| compound | symmetry | method | result |
|---|---|---|---|
| ScCdSn | Cmmm, #65 | r2SCAN | electrons per atom (filled shells, Sc 3d) 2.1; band centre from the Fermi level (filled shells, Sc 3d) -1.68 eV; electrons per atom (filled shells, Cd 4d) 10; band centre from the Fermi level (filled shells, Cd 4d) -9.37 eV; electrons per atom (filled shells, Sn 5s) 1.5; band centre from the Fermi level (filled shells, Sn 5s) -7.64 eV |
| AgTaTeO6 | P-31c, #163 | r2SCAN | electrons per atom (filled shells, Ag 4d) 9.9; band centre from the valence band top (filled shells, Ag 4d) -1.05 eV; electrons per atom (filled shells, Ta 5d) 2.3; band centre from the valence band top (filled shells, Ta 5d) -5.07 eV; electrons per atom (filled shells, Te 5s) 0.7; band centre from the valence band top (filled shells, Te 5s) -10.64 eV |
| Ba4CrTa3O12 | Im-3m, #229 | r²SCAN+U | electrons per atom (filled shells, Ba 5p) 5.9; band centre from the Fermi level (filled shells, Ba 5p) -14.14 eV; electrons per atom (filled shells, Cr 3d) 4.1; band centre from the Fermi level (filled shells, Cr 3d) -4.71 eV; electrons per atom (filled shells, Ta 5d) 2.6; band centre from the Fermi level (filled shells, Ta 5d) -6.23 eV |
| BaSr2InN | P4/mmm, #123 | r²SCAN+rVV10 | electrons per atom (filled shells, N 2p) 4.8; band centre from the Fermi level (filled shells, N 2p) -1.08 eV |
| La5Sn2Si2 | Cmce, #64 | r2SCAN | electrons per atom (filled shells, La 5d) 2.0; band centre from the Fermi level (filled shells, La 5d) -1.80 eV; electrons per atom (filled shells, La 4f) 0.1; band centre from the Fermi level (filled shells, La 4f) -1.19 eV; electrons per atom (filled shells, Sn 5s) 1.4; band centre from the Fermi level (filled shells, Sn 5s) -6.84 eV |
| SrLa2Se4 | Fd-3m, #227 | r²SCAN+rVV10 | electrons per atom (filled shells, La 5d) 1.7; electrons per atom (filled shells, La 4f) 0.2; band centre from the valence band top (filled shells, La 4f) -0.55 eV; electrons per atom (filled shells, Se 4p) 4.9; band centre from the valence band top (filled shells, Se 4p) -1.05 eV |
| CaY2SnO6 | R3, #146 | r2SCAN | electrons per atom (filled shells, Y 4d) 1.2; band centre from the valence band top (filled shells, Y 4d) -1.94 eV; electrons per atom (filled shells, Sn 5s) 0.7; band centre from the valence band top (filled shells, Sn 5s) -6.56 eV; electrons per atom (filled shells, Sn 5p) 0.9; band centre from the valence band top (filled shells, Sn 5p) -3.05 eV |
| pyrite-type SiAs2 | Pa-3, #205 | r2SCAN | electrons per atom (filled shells, Si 3p) 2.5; electrons per atom (filled shells, As 4s) 1.6; band centre from the Fermi level (filled shells, As 4s) -11.18 eV; electrons per atom (filled shells, As 4p) 3.4; band centre from the Fermi level (filled shells, As 4p) -3.89 eV |